Simulation summary

DFT-PBEsol predicts that a neutral missing As atom in tetragonal UAsS (P4/nmm) (calculated in a cell of 24 atoms) has a DOS near E_F (about ±0.4 eV) of 1.713 states/eV per atom, a spin polarisation of the electronic states near the Fermi level of 66.42 % and a largest on-site spin moment of 1.829 Bohr magnetons.
rMS-RPBEl gives the (001) orthorhombic BaPtAl₂ surface (Cmcm) (14.6-Å-thick slab) a DOS near E_F (about ±0.2 eV) of 0.586 states/eV per atom.
DFT-r2SCAN predicts that hexagonal Zr₆ZnSb₂ (P6̄2m) has a unit cell dimension a of 7.700 Å, a c of 3.851 Å, a D_calc of 7.191 g cm⁻³, a nearest-neighbor distance averaged over all atoms of 2.866 Å and a mean bond length at the Sb site for 9-fold coordination of 3.012 Å.
r2SCAN+SOC gives the (100) orthorhombic ordered Hg₀.₅Zn₀.₅Se₀.₅Te₀.₅ surface (Pmn2₁) (4.3-Å-thick slab) a valence band maximum below the vacuum level of 5.60 eV.
DFT-PBEsol predicts that monoclinic EuCa₂SnPb₃ (C2/c) has a mean bond length at the Sn site for 3-fold coordination of 2.946 Å and a mean bond length at the Pb site for 3-fold coordination of 3.051 Å.
DFT-PBEsol gives a neutral S-on-Al antisite in rhombohedral AlSnS₂ (R3̄m) (calculated in a cell of 28 atoms) a DOS near E_F (about ±0.4 eV) of 0.157 states/eV per atom.
rev-vdW-DF2 predicts that ZrAl3 (C2/m) has a DOS near E_F (about ±0.4 eV) of 0.260 states/eV per atom.
DFT-r2SCAN gives MgNi2O4 (C2/m) a unit cell dimension a of 10.01 Å, a cell parameter along the b axis of 5.806 Å and a c of 5.823 Å.
HSEsol+SOC predicts that the (100) orthorhombic PbSn₂Te₃ surface (Immm) (6.7-Å-thick slab) has a calculated electronic band gap of 0.00 eV.
DFT-HSE06 gives a vanadium substitutional on Te (site 4 of 5) in rhombohedral Ga₇Te₁₀ (R32) (1 of 20 replaced) a unit cell dimension a of 14.37 Å, a c of 17.59 Å, an average of the 3 shortest interatomic distances from the doping site of 2.747 Å and a volume change per atom of -5.171 %.
DFT-PBEsol predicts that tetragonal Ta₄FeCu (P4/mcc) has a DOS near E_F (about ±0.4 eV) of 1.094 states/eV per atom.
HLE17 gives rhombohedral AuAgF₆ (R3̄) a median energy of optical excitations of 0.764 eV.
DFT (LDA) predicts that a Bi substitutional on Ca in monoclinic CaMnF₅ (C2/c) (1 of 4 replaced) (remark: not the ground state) has a net spin magnetization integrated over the cell of 17 Bohr magnetons and a largest on-site spin moment of 4.137 Bohr magnetons.
optB88-vdW gives a Cu substitutional on Fe in orthorhombic FeB₄ (1 of 8 replaced) (remark: doubtful: it includes the strain energy of another functional's geometry) an energy of substitution of 3.17 eV.
v2-sregTM predicts that a neutral missing C atom in rhombohedral VZrCN (R3̄m) (calculated in a cell of 32 atoms) (remark: doubtful: the average over energy may be far from the value at the Fermi level itself, and can even change the other way) has a DOS near E_F (about ±0.4 eV) of 0.466 states/eV per atom.
optB86b-vdW predicts that a Sb substitutional on Hg in trigonal ordered Cd₀.₅Hg₀.₅Te (P3m1) (1 of 9 replaced) (remark: doubtful: it includes the strain energy of another functional's geometry) has an energy of substitution of 1.30 eV.